MACE-MPA-0 (machine-learned potential) predicts that tetragonal InPbO2 (No. 123) has a V/N of 17.0 Å³/atom. revPBE gives orthorhombic ordered SnHf0.5Ti0.5O3 (No. 38) (-2.4% uniaxial strain along [001]) a mh* (harmonic average over directions) of 0.484 m0. rev-vdW-DF2 predicts that Y2Sc2InN5 (I4/mmm) (-0.5% biaxial strain in the (001) plane) has a theoretical VBM–CBM gap of 0.30 eV. GGA-PBEsol gives rhombohedral ordered Hg0.2Cd0.8S (No. 160) a crystal density of 5.393 g/cm^3, a mean nearest-neighbour (NN) spacing of 2.529 Å, a length of lattice vector a of 4.136 Å, a c of 50.53 Å and a mean Cd-site bond distance (CN = 4) of 2.528 Å. In the lab, Hg0.2Cd0.8S (phase not stated) shows a density of 5.492 g/cm³ (orthorhombic, X-ray density from lattice parameters). GGA-PBEsol gives SnWO5 (Cc) (remark: without LO-TO splitting) a highest Γ-point phonon frequency of 974 cm⁻¹. MACE-MPA-0 (machine-learned potential) predicts that CaNbAsO6 (P312) has a V/N of 13.0 Å³/atom. r²SCAN predicts that orthorhombic NiAs2 (No. 58) (on the lattice of CuAs2) has a density of states within about 0.2 eV of the Fermi energy of 0.450 states/eV per atom. MACE-MPA-0 (machine-learned potential) gives Ag a G_VRH of 26.25 GPa, a VRH-averaged elastic modulus E of 71.20 GPa, a C11 of 100.4 GPa, a C12 of 73.58 GPa and a C44 of 41.02 GPa. Experiment gives it a shear modulus of 30 GPa (polycrystal, annealed, commercial purity), a Young's modulus of 76 GPa (fcc, annealed), a C11 of 124 GPa (fcc, 298 K), a C12 of 89.7 GPa (single crystal, 293 K, isothermal) and a C44 of 46.1 GPa (fcc, 298 K). HSE06@PBE gives monoclinic Ag2TeO3 (No. 12) (-1% uniaxial strain along [100]) a theoretical direct band gap of 2.475 eV. LDA gives orthorhombic ordered SnS0.8Se0.2 (No. 71) (-2% biaxial strain in the (001) plane) an energy difference ΔE with respect to the unstrained lattice of 7.408 meV/atom and an average in-plane stress (σxx + σyy)/2 (tensile > 0) of -2.575 GPa. GGA-PBE predicts that orthorhombic Au2PbBi2 (No. 63) (on the lattice of Au2PbSb2) has a mean nearest-neighbour (NN) spacing of 2.756 Å and a mean Bi-site bond distance (CN = 4) of 3.002 Å. PBE+rVV10L gives 1T-HfSe2 (+2% biaxial strain in the (0001) plane) a V/N of 26.2 Å³/atom.